Calculated properties

HSE06 predicts that ThZrTiO6 (Cm) has a smallest first-neighbour distance of thorium of 2.308 Å and a distance from thorium to the furthest atom in its first coordination sphere of 2.356 Å.